DFT results

At the r2SCAN level, the recoil ejection of H from the surface of initially bare Si(100), with buckled dimers (p(2×2)), then modified (added HCl: 6.8 per nm²) (kick along the outward normal to the H atom, which has 1 H-Si bond to the surface and lies 1.87 Å below the highest atom, 1.18 nm² cell at 0 K) (remark: this method missed its lab check on differences between elements' cohesive energies) shows a vertical dissociation energy for removing a neutral hydrogen atom at fixed geometry of 3.45 eV.

According to r²SCAN+rVV10, a polar Pca2_1 HfO₂(111) slab between the (0001) faces of two ruthenium electrodes shorted together (6 cation planes thick, hcp Ru strained to fit the film, abrupt single-domain model, polarization counted from cubic fluorite, with 1/2 O removed and 1/2 N added for each outermost cation at its top interface, polarized away from the top interface, at the interface that the polarization points away from) (remark: not checked against measurements) has an areal density of Hf(film)–Ru(electrode) contacts of 31.2 per nm², a minimum d(Hf–Ru) across the interface (film Hf, electrode Ru) of 2.79 Å and an average Hf–Ru contact length (Hf in the film, Ru in the electrode) of 3.31 Å.

According to r2SCAN, an ordered alloy with Si substituting for 1 of 16 W atoms in W (space group Im-3m, No. 229) (charge-neutral W₁₅Si cell with Pm-3m symmetry, uniaxial tensile loading along [100], all other stress components relaxed to zero) (remark: not checked against measurements; earlier instabilities weren't tested) has an ideal tensile strength (first maximum of the true stress) of 26.6 GPa, an engineering strain at the peak of the tensile stress–strain curve of 14 % and a change in ideal tensile strength relative to the pure host of -17.6 %.

According to PBEsol, the band of the Si-O stretch of OH bonded to Si (mixed with the motion of the slab's own bonds; bend of OH bonded to Si; the 2nd highest in wavenumber of 3 such; 2 modes per cell) at the reacting site after the step O-H* + HfCl4 → O-HfCl3* + HCl on α-quartz SiO₂(10-10) with 7.6 vicinal silanols per nm² (in-plane cell area of 1.3 nm²) (remark: not checked against measurements; the product may have lower forms; less sure, as it couples to atoms that were held; rough, from few k-points) has an IR intensity per cell summed over both in-plane directions of 170 km/mol.